Relaxed structures from a DFT study of these cases:
- an O vacancy with added NH near the interface of SiO2 on the polar faces of 4H-SiC
- an O vacancy near the interface of SiO2 on the polar faces of 4H-SiC

They can include metastable forms and reference structures, such as a clean host or a free molecule. Learned potentials proposed many of the starting structures, and made any amorphous part.

A periodic cell (C91H9NO62Si120, charge +1, net moment 1 μB), relaxed in r2SCAN:
283
Lattice="11.0972 0 0 -0.4268 11.089 0 -0.8096 0.6209 25.9901" pbc="T T T"
C 4.062 4.63 0.499
C 4.932 1.629 0.638
C 3.172 7.619 0.621
C 7.961 1.035 0.728
C 0.972 5.296 0.719
C 6.159 6.857 0.693
C 8.278 9.02 0.697
C 2.318 10.554 0.749
C 10.851 0.106 0.754
C 1.886 2.377 0.75
C 10.014 3.045 0.777
C 7.034 3.884 0.77
C 9.183 6.06 0.808
C 0.183 8.283 0.795
C 5.304 9.809 0.776
Si 3.626 2.893 1.222
Si 2.754 5.847 1.159
Si 6.596 2.169 1.337
Si 5.739 5.124 1.284
Si 7.854 7.314 1.343
Si 4.878 8.078 1.323
Si 1.896 8.812 1.331
Si 7.035 10.315 1.258
Si 4.034 11.037 1.349
Si 1.459 0.655 1.366
Si 0.605 3.573 1.371
Si 8.738 4.311 1.381
Si -0.225 6.579 1.425
Si 9.984 9.493 1.367
Si 9.634 1.359 1.484
C 2.75 5.836 3.121
C 6.595 2.145 3.229
C 3.62 2.892 3.156
C 5.729 5.105 3.189
C 7.876 7.311 3.229
C 4.879 8.065 3.211
C 1.905 8.798 3.223
C 7.035 10.305 3.185
C 4.035 11.03 3.232
C 1.468 0.662 3.251
C 9.602 1.382 3.323
C 0.618 3.603 3.255
C 8.736 4.349 3.258
C -0.222 6.564 3.282
C 10 9.515 3.252
Si 6.171 0.423 3.849
Si 3.185 1.172 3.842
Si 5.31 3.38 3.83
Si 2.339 4.118 3.811
Si 7.439 5.587 3.846
Si 4.449 6.333 3.812
Si 1.496 7.065 3.84
Si 6.593 8.564 3.826
Si 0.21 1.89 3.909
Si 8.299 2.626 3.881
Si 10.445 4.837 3.883
Si 9.582 7.797 3.877
Si 3.607 9.3 3.851
Si 0.619 10.02 3.866
Si 8.727 10.746 3.888
C 6.17 0.413 5.748
C 3.184 1.165 5.749
C 5.313 3.373 5.738
C 2.339 4.116 5.732
C 7.443 5.588 5.746
C 4.454 6.334 5.724
C 1.49 7.066 5.742
C 6.592 8.558 5.732
C 0.2 1.891 5.79
C 8.297 2.626 5.77
C 10.441 4.842 5.77
C 9.585 7.8 5.765
C 3.607 9.297 5.751
C 0.622 10.023 5.764
C 8.726 10.752 5.776
Si 1.482 0.661 6.388
Si 9.581 1.394 6.384
Si 6.586 2.134 6.371
Si 3.612 2.884 6.371
Si 0.635 3.62 6.38
Si 8.728 4.354 6.37
Si 5.731 5.1 6.353
Si 2.76 5.836 6.368
Si -0.219 6.571 6.366
Si 7.868 7.319 6.355
Si 4.883 8.061 6.354
Si 1.906 8.791 6.375
Si 10.013 9.526 6.384
Si 7.016 10.273 6.381
Si 4.037 11.021 6.376
C 7.867 7.324 8.245
C 1.481 0.663 8.281
C 9.58 1.395 8.271
C 6.584 2.128 8.266
C 3.614 2.876 8.276
C 0.635 3.619 8.274
C 8.73 4.353 8.26
C 5.729 5.1 8.251
C 2.755 5.836 8.271
C -0.219 6.572 8.254
C 4.883 8.06 8.254
C 1.904 8.789 8.272
C 10.015 9.53 8.274
C 7.014 10.278 8.277
C 4.035 11.018 8.28
Si 9.162 6.096 8.841
Si 7.874 0.913 8.909
Si 4.886 1.648 8.932
Si 1.913 2.389 8.912
Si 10.025 3.114 8.877
Si 7.005 3.853 8.851
Si 4.024 4.599 8.894
Si 1.051 5.341 8.906
Si 6.158 6.83 8.865
Si 3.186 7.56 8.901
Si 0.196 8.291 8.895
Si 8.299 9.049 8.88
Si 5.309 9.78 8.905
Si 2.331 10.515 8.901
Si -0.659 11.259 8.895
C 6.997 3.849 10.731
C 9.155 6.101 10.719
C 7.881 0.918 10.821
C 1.916 2.393 10.819
C 10.028 3.111 10.778
C 4.014 4.598 10.807
C 1.049 5.336 10.82
C 6.157 6.832 10.767
C 3.189 7.561 10.813
C 0.19 8.279 10.796
C 8.299 9.061 10.78
C 5.31 9.78 10.813
C 2.327 10.512 10.79
C -0.66 11.263 10.787
C 4.89 1.648 10.874
Si 8.719 4.36 11.226
Si 5.73 5.09 11.323
Si 7.874 7.333 11.323
Si 1.478 0.66 11.399
Si 9.594 1.397 11.446
Si 0.629 3.608 11.448
Si 2.755 5.844 11.449
Si -0.25 6.547 11.419
Si 4.89 8.065 11.448
Si 1.894 8.792 11.412
Si 10.02 9.535 11.391
Si 7.013 10.284 11.433
Si 6.618 2.147 11.47
Si 3.605 2.888 11.498
Si 4.018 10.989 11.464
C 8.69 4.383 13.054
C 5.739 5.091 13.224
C 7.875 7.335 13.25
C 1.485 0.657 13.257
C -0.281 6.5 13.344
C 1.871 8.784 13.288
C 10.018 9.53 13.264
C 7.017 10.288 13.321
C 9.614 1.401 13.388
C 6.659 2.161 13.421
C 0.614 3.591 13.364
C 2.77 5.857 13.36
C 4.904 8.059 13.394
C 4.009 10.968 13.368
C 3.608 2.913 13.48
Si 7.452 5.6 13.468
Si 3.164 1.132 13.948
Si 10.311 4.725 13.925
Si 4.51 6.321 13.925
Si 1.423 7.072 13.918
Si 9.602 7.798 13.859
Si 0.618 10.03 13.887
Si 8.734 10.748 13.921
Si 6.149 0.413 13.985
Si 0.244 1.85 13.983
Si 8.428 2.761 13.964
Si 5.379 3.394 13.979
Si 2.264 4.186 14.045
Si 6.623 8.571 13.965
Si 3.541 9.214 14.019
C 9.358 3.801 15.31
H 1.279 7.161 15.366
O 4.804 6.167 15.54
O 9.493 7.917 15.482
O 0.659 10.193 15.533
O 2.966 0.981 15.586
O 0.451 1.645 15.642
O 5.63 3.683 15.583
O 6.968 8.557 15.587
O 3.322 8.952 15.643
O 8.724 10.505 15.557
O 1.963 4.497 15.651
N 5.399 11.459 15.654
H 4.424 11.191 15.761
Si 8.46 9 16.142
Si 1.531 0.521 16.228
H 9.255 3.951 16.379
Si 5.203 4.93 16.531
H 10.43 1.785 17.128
Si 2.408 5.129 17.096
O 2.504 6.746 17.097
Si 3.107 8.259 17.121
Si 6.267 0.753 17.238
O 7.51 1.779 17.281
O 3.881 4.518 17.355
O 6.259 5.31 17.682
O 8.732 8.947 17.704
O 4.583 8.247 17.765
O 1.235 11.493 17.823
O 4.94 1.456 17.875
O 10.053 1.558 17.989
O 6.185 10.435 17.989
O 2.106 9.104 18.071
O 1.513 4.591 18.327
Si 8.627 2.162 18.399
O 8.71 3.787 18.527
O 8.952 6.484 18.698
Si 5.604 9.089 18.686
Si 8.388 7.984 18.958
Si 1.486 10.322 18.953
O 6.777 8.054 19.091
Si 4.555 2.237 19.242
O 2.986 2.611 19.299
Si 5.874 5.075 19.288
O 5.467 3.527 19.476
Si 8.699 5.089 19.5
O 0.065 10.012 19.64
Si 1.877 3.717 19.666
H 4.819 5.98 19.734
O 8.145 1.462 19.775
O 4.829 9.569 20.001
O 0.516 3.016 20.195
O 7.227 5.262 20.154
O 2.5 10.678 20.183
O 9.057 8.591 20.279
O 4.932 1.199 20.413
O 9.796 4.88 20.657
Si 4.043 10.772 20.721
Si -1 9.7 20.819
O 2.43 4.669 20.881
Si 8.661 1.169 21.28
Si -0.522 3.611 21.305
O 9.256 10.998 21.296
O 9.512 2.482 21.724
O 1.046 6.71 21.753
O -0.225 9.041 22.078
O 7.347 0.917 22.209
Si 1.647 5.262 22.181
O 4.521 10.631 22.263
O 0.409 4.226 22.502
Si 0.19 7.647 22.76
Si 5.624 11.515 23.08
O 9.96 6.805 23.2
O 2.531 5.525 23.51
O 5.222 1.573 23.827
O 8.835 4.459 24.092
O 1.137 7.919 24.051
O 4.099 3.699 24.214
O 9.765 2.028 24.309
O 5.086 5.984 24.308
O 3.936 8.174 24.264
O 6.677 8.247 24.27
O 2.391 10.112 24.329
O 8.714 10.367 24.326
O 6.17 10.661 24.326
O 0.001 11.234 24.324
O 2.621 1.58 24.359
Si 9.588 5.878 24.465
Si 3.681 5.177 24.602
Si 4.073 2.204 24.742
Si 5.324 7.509 24.812
Si 2.443 8.557 24.761
Si 7.322 9.665 24.833
Si 1.5 11.315 24.894
Si 9.634 11.621 24.878
Si 8.799 3.12 25.037
O 7.446 2.139 25.32
O -0.095 5.662 25.279
O 8.545 6.761 25.35
H 0.995 3.009 25.645
H 6.257 4.493 25.666
H -0.647 8.856 25.69
H 4.462 10.439 25.673

A periodic cell (C91H9NO62Si120, charge +1, net moment 1 μB), relaxed in HSE06:
283
Lattice="11.0972 0 0 -0.4268 11.089 0 -0.8096 0.6209 25.9901" pbc="T T T"
C 4.055 4.639 0.516
C 3.165 7.628 0.641
C 7.961 1.05 0.744
C 4.931 1.639 0.662
C 0.966 5.304 0.734
C 6.153 6.867 0.714
C 8.272 9.034 0.715
C 10.848 0.117 0.779
C 1.884 2.384 0.774
C 10.012 3.055 0.804
C 7.029 3.894 0.79
C 9.18 6.071 0.817
C 0.18 8.293 0.817
C 5.302 9.82 0.793
C 2.315 10.564 0.772
Si 3.624 2.902 1.245
Si 2.748 5.855 1.181
Si 5.733 5.133 1.303
Si 4.873 8.089 1.342
Si 7.032 10.33 1.281
Si 1.457 0.665 1.392
Si 6.595 2.179 1.362
Si 0.604 3.582 1.397
Si 8.734 4.323 1.401
Si -0.229 6.587 1.446
Si 7.851 7.324 1.359
Si 1.892 8.822 1.355
Si 9.979 9.503 1.388
Si 4.031 11.047 1.372
Si 9.63 1.368 1.51
C 2.747 5.845 3.133
C 6.592 2.153 3.247
C 3.618 2.9 3.171
C 5.724 5.113 3.203
C 7.873 7.321 3.242
C 4.875 8.074 3.226
C 1.902 8.807 3.242
C 7.032 10.314 3.2
C 1.466 0.67 3.271
C 9.599 1.39 3.344
C 0.616 3.611 3.274
C 8.732 4.359 3.273
C -0.225 6.573 3.299
C 9.997 9.523 3.269
C 4.032 11.038 3.251
Si 5.307 3.389 3.846
Si 2.338 4.128 3.825
Si 4.445 6.342 3.826
Si 6.589 8.573 3.838
Si 6.168 0.43 3.865
Si 3.182 1.181 3.86
Si 0.208 1.897 3.926
Si 8.296 2.635 3.895
Si 10.442 4.845 3.897
Si 7.434 5.596 3.858
Si 1.494 7.073 3.855
Si 9.578 7.805 3.892
Si 3.604 9.309 3.869
Si 0.616 10.027 3.884
Si 8.723 10.752 3.904
C 5.31 3.381 5.748
C 2.34 4.126 5.737
C 4.451 6.343 5.732
C 6.588 8.566 5.74
C 6.167 0.417 5.758
C 3.181 1.173 5.763
C 0.198 1.898 5.801
C 8.294 2.632 5.776
C 10.44 4.849 5.777
C 7.439 5.596 5.751
C 1.491 7.073 5.751
C 9.582 7.807 5.776
C 3.604 9.304 5.764
C 0.618 10.03 5.779
C 8.722 10.754 5.785
Si 1.478 0.669 6.401
Si 9.576 1.395 6.385
Si 6.583 2.138 6.375
Si 3.61 2.893 6.383
Si 0.637 3.629 6.38
Si 8.724 4.361 6.373
Si 5.727 5.111 6.358
Si 2.76 5.844 6.38
Si -0.219 6.579 6.37
Si 7.862 7.327 6.361
Si 4.882 8.066 6.366
Si 1.904 8.797 6.386
Si 10.008 9.531 6.398
Si 7.013 10.278 6.394
Si 4.034 11.027 6.386
C 5.724 5.11 8.245
C 7.86 7.332 8.24
C 1.475 0.671 8.293
C 9.574 1.391 8.261
C 6.58 2.126 8.26
C 3.61 2.887 8.285
C 0.642 3.628 8.261
C 8.728 4.357 8.256
C 2.756 5.841 8.281
C -0.214 6.582 8.25
C 4.884 8.063 8.265
C 1.904 8.796 8.28
C 10.009 9.535 8.287
C 7.013 10.28 8.289
C 4.032 11.022 8.287
Si 10.038 3.105 8.847
Si 6.989 3.856 8.835
Si 9.161 6.114 8.824
Si 7.871 0.919 8.912
Si 4.881 1.656 8.928
Si 1.907 2.401 8.919
Si 4.031 4.609 8.911
Si 1.05 5.346 8.907
Si 6.163 6.829 8.881
Si 3.185 7.565 8.906
Si 0.195 8.3 8.899
Si 8.295 9.045 8.899
Si 5.307 9.784 8.909
Si 2.326 10.523 8.904
Si -0.668 11.266 8.905
C 10.05 3.09 10.711
C 6.98 3.842 10.691
C 9.161 6.117 10.676
C 7.874 0.921 10.83
C 1.905 2.408 10.829
C 4.035 4.609 10.821
C 1.049 5.34 10.82
C 6.166 6.825 10.782
C 3.19 7.566 10.818
C 0.191 8.293 10.797
C 8.294 9.042 10.8
C 5.307 9.783 10.817
C 2.319 10.522 10.796
C -0.674 11.272 10.8
C 4.878 1.657 10.86
Si 8.73 4.349 11.092
Si 1.465 0.675 11.398
Si 5.769 5.087 11.382
Si 2.761 5.84 11.443
Si -0.261 6.556 11.395
Si 7.882 7.294 11.383
Si 4.902 8.054 11.435
Si 1.894 8.797 11.403
Si 10.01 9.541 11.395
Si 7.019 10.277 11.427
Si 4.017 11.008 11.433
Si 9.584 1.423 11.452
Si 6.602 2.158 11.454
Si 3.596 2.904 11.49
Si 0.6 3.619 11.452
C 8.734 4.327 12.817
C 1.467 0.673 13.26
C 5.816 5.074 13.266
C -0.288 6.526 13.303
C 7.899 7.259 13.282
C 1.878 8.79 13.304
C 10.015 9.551 13.271
C 7.023 10.262 13.323
C 9.578 1.446 13.437
C 6.614 2.16 13.414
C 0.56 3.622 13.41
C 2.782 5.855 13.352
C 4.918 8.049 13.393
C 4.002 10.994 13.352
C 3.576 2.922 13.459
Si 10.188 4.784 13.846
Si 7.637 5.427 13.792
Si 9.592 7.807 13.85
Si 3.144 1.154 13.94
Si 8.355 2.875 13.884
Si 4.552 6.286 13.91
Si 1.418 7.056 13.887
Si 3.569 9.238 13.894
Si 0.611 10.048 13.886
Si 8.729 10.769 13.935
Si 6.159 0.396 13.953
Si 0.219 1.871 13.989
Si 5.341 3.411 13.964
Si 2.239 4.196 14.034
Si 6.669 8.512 13.952
C 8.717 4.403 15.136
H 1.282 7.168 15.337
O 4.795 6.177 15.542
O 9.528 7.936 15.481
O 0.696 10.202 15.534
O 2.968 1.008 15.577
O 0.439 1.652 15.649
O 5.497 3.631 15.595
O 6.973 8.552 15.588
O 8.713 10.499 15.566
N 5.443 11.191 15.649
O 1.983 4.511 15.652
O 3.502 9.144 15.722
H 4.231 9.82 15.934
Si 8.47 8.985 16.131
Si 1.536 0.544 16.214
H 8.702 4.447 16.221
Si 5.187 4.926 16.513
O 2.481 6.788 17.049
H 10.388 1.768 17.077
Si 2.4 5.149 17.083
Si 6.206 0.71 17.232
Si 3.095 8.251 17.228
O 7.435 1.744 17.295
O 3.876 4.597 17.397
O 6.262 5.293 17.652
O 8.702 8.922 17.701
O 4.864 1.434 17.776
O 4.569 8.241 17.829
O 1.237 11.499 17.815
O 9.999 1.533 17.928
O 6.123 10.419 18.022
O 2.081 9.12 18.094
O 1.51 4.645 18.328
Si 8.591 2.144 18.372
O 8.689 3.765 18.492
O 8.932 6.459 18.697
Si 5.603 9.075 18.762
Si 8.389 7.962 18.958
Si 1.457 10.358 18.968
O 6.779 8.051 19.137
Si 4.527 2.223 19.163
Si 5.869 5.036 19.247
O 2.973 2.633 19.259
O 5.475 3.481 19.392
Si 8.681 5.054 19.479
Si 1.876 3.745 19.649
H 4.816 5.928 19.722
O 0.048 10.042 19.656
O 8.155 1.455 19.767
O 7.21 5.215 20.13
O 4.807 9.539 20.062
O 0.524 3.028 20.164
O 2.487 10.683 20.185
O 4.932 1.172 20.307
O 9.081 8.562 20.265
O 9.773 4.84 20.635
Si 4.028 10.784 20.724
Si 10.085 9.686 20.83
O 2.433 4.678 20.873
Si 8.658 1.161 21.274
Si -0.516 3.596 21.286
O 9.214 10.961 21.299
O 9.547 2.446 21.714
O 1.045 6.703 21.764
O -0.229 9.024 22.078
O 7.335 0.946 22.198
Si 1.651 5.256 22.182
O 4.498 10.71 22.263
O 0.415 4.215 22.475
Si 0.194 7.639 22.775
Si 5.626 11.551 23.091
O 9.969 6.798 23.225
O 2.529 5.507 23.512
O 5.238 1.6 23.859
O 8.834 4.465 24.126
O 1.147 7.92 24.054
O 4.099 3.708 24.24
O 9.752 2.036 24.333
O 5.07 6 24.326
O 3.931 8.191 24.288
O 6.669 8.258 24.301
O 6.173 10.667 24.309
O 2.633 1.581 24.381
O 2.373 10.118 24.35
O 8.712 10.381 24.357
O -0.002 11.26 24.351
Si 9.587 5.882 24.495
Si 3.673 5.184 24.62
Si 4.076 2.215 24.771
Si 5.314 7.521 24.838
Si 2.437 8.567 24.783
Si 7.316 9.679 24.853
Si 1.497 11.327 24.922
Si 9.63 11.635 24.908
Si 8.797 3.126 25.07
O -0.102 5.675 25.312
O 7.449 2.146 25.36
O 8.546 6.766 25.375
H 0.993 3.014 25.67
H 6.25 4.502 25.686
H -0.649 8.869 25.713
H 4.462 10.451 25.691

A periodic cell (C91H9NO62Si120), relaxed in HSE06:
283
Lattice="11.0972 0 0 -0.4268 11.089 0 -0.8096 0.6209 25.9901" pbc="T T T"
C 4.059 4.634 0.513
C 3.166 7.624 0.638
C 7.963 1.048 0.741
C 4.935 1.633 0.655
C 0.968 5.3 0.731
C 6.154 6.863 0.712
C 8.273 9.03 0.713
C 10.85 0.113 0.778
C 1.886 2.38 0.77
C 10.013 3.051 0.801
C 7.031 3.89 0.788
C 9.182 6.067 0.815
C 0.181 8.289 0.815
C 5.304 9.816 0.79
C 2.317 10.56 0.77
Si 3.627 2.896 1.241
Si 2.75 5.851 1.179
Si 5.735 5.129 1.302
Si 4.874 8.085 1.341
Si 7.033 10.326 1.279
Si 1.459 0.661 1.391
Si 6.596 2.175 1.36
Si 0.606 3.578 1.395
Si 8.736 4.319 1.4
Si -0.227 6.584 1.445
Si 7.852 7.321 1.358
Si 1.894 8.818 1.353
Si 9.981 9.499 1.387
Si 4.034 11.043 1.369
Si 9.632 1.364 1.508
C 2.749 5.841 3.129
C 6.593 2.15 3.244
C 3.62 2.896 3.167
C 5.726 5.11 3.201
C 7.874 7.317 3.239
C 4.876 8.071 3.222
C 1.904 8.803 3.239
C 7.033 10.311 3.196
C 4.034 11.034 3.247
C 1.467 0.666 3.268
C 9.601 1.386 3.34
C 0.618 3.607 3.27
C 8.734 4.355 3.27
C -0.223 6.569 3.296
C 9.998 9.519 3.266
Si 5.308 3.385 3.847
Si 2.341 4.123 3.825
Si 4.446 6.339 3.826
Si 6.59 8.57 3.838
Si 6.17 0.427 3.865
Si 3.184 1.177 3.86
Si 0.209 1.894 3.926
Si 8.297 2.631 3.894
Si 10.444 4.841 3.896
Si 7.436 5.593 3.858
Si 1.496 7.069 3.854
Si 9.58 7.802 3.892
Si 3.605 9.305 3.869
Si 0.617 10.024 3.885
Si 8.724 10.748 3.903
C 5.311 3.378 5.745
C 2.342 4.122 5.734
C 7.44 5.593 5.747
C 4.451 6.34 5.728
C 1.492 7.069 5.747
C 6.588 8.563 5.736
C 6.168 0.414 5.755
C 3.183 1.17 5.76
C 0.199 1.894 5.797
C 8.295 2.629 5.772
C 10.441 4.846 5.772
C 9.583 7.804 5.772
C 3.606 9.301 5.761
C 0.62 10.026 5.776
C 8.722 10.751 5.781
Si 1.48 0.666 6.402
Si 9.577 1.392 6.385
Si 6.583 2.134 6.377
Si 3.611 2.89 6.386
Si 0.639 3.626 6.381
Si 8.726 4.358 6.373
Si 5.727 5.108 6.36
Si 2.761 5.84 6.382
Si -0.217 6.575 6.371
Si 7.862 7.325 6.362
Si 4.883 8.064 6.37
Si 1.906 8.794 6.388
Si 10.008 9.528 6.399
Si 7.013 10.274 6.395
Si 4.035 11.023 6.39
C 8.729 4.354 8.249
C 5.724 5.109 8.241
C -0.213 6.578 8.245
C 7.859 7.33 8.236
C 1.477 0.668 8.289
C 9.575 1.388 8.255
C 6.579 2.123 8.257
C 3.612 2.883 8.283
C 0.644 3.626 8.257
C 2.758 5.838 8.278
C 4.885 8.06 8.262
C 1.905 8.793 8.276
C 10.009 9.532 8.28
C 7.012 10.277 8.284
C 4.032 11.018 8.284
Si 10.039 3.103 8.847
Si 6.989 3.854 8.834
Si 9.161 6.112 8.823
Si 7.872 0.915 8.914
Si 4.881 1.65 8.937
Si 1.908 2.399 8.922
Si 4.032 4.605 8.916
Si 1.051 5.343 8.91
Si 6.162 6.828 8.886
Si 3.187 7.563 8.913
Si 0.195 8.297 8.898
Si 8.294 9.043 8.901
Si 5.307 9.78 8.918
Si 2.328 10.519 8.909
Si -0.667 11.263 8.904
C 10.052 3.09 10.707
C 6.981 3.843 10.682
C 9.16 6.117 10.669
C 7.876 0.919 10.821
C 1.906 2.406 10.827
C 4.036 4.606 10.821
C 1.05 5.339 10.818
C 6.163 6.825 10.781
C 3.191 7.564 10.817
C 0.189 8.29 10.786
C 8.291 9.041 10.793
C 5.307 9.779 10.818
C 2.32 10.519 10.792
C -0.673 11.27 10.793
C 4.878 1.647 10.862
Si 8.73 4.35 11.088
Si 1.467 0.67 11.398
Si 6.605 2.159 11.45
Si 5.77 5.087 11.387
Si -0.261 6.557 11.395
Si 7.879 7.295 11.385
Si 1.892 8.794 11.41
Si 10.009 9.538 11.39
Si 7.016 10.277 11.437
Si 9.584 1.422 11.45
Si 3.6 2.898 11.496
Si 0.602 3.618 11.455
Si 2.763 5.84 11.452
Si 4.9 8.055 11.459
Si 4.015 10.992 11.462
C 8.738 4.333 12.811
C 1.466 0.671 13.255
C 5.816 5.071 13.266
C -0.288 6.526 13.295
C 7.897 7.263 13.279
C 1.87 8.787 13.284
C 10.01 9.552 13.258
C 7.017 10.276 13.323
C 9.581 1.448 13.426
C 6.624 2.169 13.379
C 0.563 3.623 13.409
C 2.784 5.854 13.356
C 4.917 8.047 13.4
C 4.002 10.969 13.365
C 3.58 2.916 13.46
Si 10.19 4.787 13.841
Si 7.636 5.43 13.787
Si 9.591 7.809 13.842
Si 3.151 1.14 13.931
Si 8.354 2.877 13.868
Si 4.558 6.29 13.922
Si 1.418 7.065 13.892
Si 0.61 10.038 13.874
Si 8.723 10.77 13.922
Si 6.151 0.418 13.967
Si 0.221 1.869 13.986
Si 5.351 3.402 13.963
Si 2.245 4.195 14.042
Si 6.661 8.524 13.958
Si 3.549 9.205 14.011
C 8.718 4.402 15.127
H 1.266 7.14 15.341
O 9.538 7.944 15.471
O 0.656 10.204 15.52
N 5.82 0.396 15.639
O 2.956 0.991 15.572
O 0.438 1.654 15.646
O 5.516 3.626 15.591
O 4.802 6.155 15.551
O 6.991 8.552 15.587
O 3.317 8.952 15.637
O 8.723 10.511 15.554
O 1.995 4.494 15.659
H 4.403 11.28 15.734
Si 8.482 8.999 16.121
Si 1.523 0.528 16.209
H 8.7 4.443 16.212
Si 5.188 4.906 16.522
H 10.435 1.791 17.103
Si 2.41 5.145 17.094
O 2.483 6.761 17.09
Si 3.097 8.265 17.107
Si 6.263 0.769 17.22
O 7.514 1.781 17.287
O 3.881 4.562 17.405
O 6.266 5.259 17.667
O 8.742 8.944 17.688
O 4.562 8.264 17.774
O 1.234 11.488 17.808
O 4.947 1.479 17.872
O 10.063 1.585 17.969
O 6.163 10.452 17.982
O 2.092 9.101 18.063
O 1.512 4.61 18.328
Si 8.638 2.178 18.383
O 8.717 3.799 18.515
O 8.952 6.491 18.709
Si 5.599 9.102 18.674
Si 8.387 7.994 18.94
Si 1.485 10.322 18.937
O 6.777 8.071 19.072
Si 4.549 2.246 19.238
O 2.98 2.62 19.299
Si 5.869 5.068 19.267
O 5.45 3.532 19.509
Si 8.693 5.091 19.492
Si 1.878 3.732 19.656
H 4.832 5.995 19.71
O 0.074 10.023 19.652
O 8.178 1.482 19.771
O 4.848 9.575 20.009
O 7.221 5.258 20.138
O 0.52 3.033 20.189
O 2.508 10.668 20.164
O 9.054 8.604 20.262
O 4.917 1.201 20.404
O 9.777 4.868 20.659
Si 4.046 10.773 20.709
Si -1.002 9.699 20.813
O 2.43 4.677 20.88
Si 8.672 1.173 21.273
Si -0.52 3.613 21.298
O 9.252 10.991 21.298
O 9.537 2.47 21.735
O 1.051 6.708 21.771
O -0.24 9.025 22.074
O 7.348 0.93 22.196
Si 1.652 5.258 22.183
O 4.522 10.649 22.254
O 0.412 4.227 22.494
Si 0.191 7.645 22.769
Si 5.628 11.528 23.07
O 9.969 6.8 23.226
O 2.533 5.505 23.517
O 5.226 1.576 23.834
O 8.834 4.463 24.126
O 1.14 7.928 24.055
O 4.114 3.703 24.239
O 9.753 2.031 24.337
O 5.076 5.997 24.326
O 3.929 8.183 24.287
O 6.669 8.257 24.3
O 6.179 10.671 24.311
O 2.631 1.583 24.381
O 2.38 10.118 24.352
O 8.717 10.374 24.359
O 0.001 11.256 24.351
Si 9.589 5.881 24.491
Si 3.679 5.177 24.617
Si 4.083 2.205 24.758
Si 5.314 7.518 24.836
Si 2.436 8.565 24.78
Si 7.317 9.678 24.851
Si 1.5 11.325 24.92
Si 9.633 11.63 24.907
Si 8.796 3.124 25.068
O -0.1 5.672 25.31
O 7.444 2.149 25.356
O 8.548 6.763 25.373
H 0.994 3.009 25.666
H 6.252 4.498 25.684
H -0.648 8.865 25.711
H 4.464 10.447 25.688
